At the the study of a defect in HSE06 (on r²SCAN's structures) level, S on Si's site in 2H-SiC [P63mc] shows a defect's donor level by HSE06, below the conduction-band bottom of 1.13 eV, a defect's acceptor level by HSE06, above the valence-band top of 2.91 eV and a defect's deepest level by HSE06, from the nearer band edge of 1.23 eV.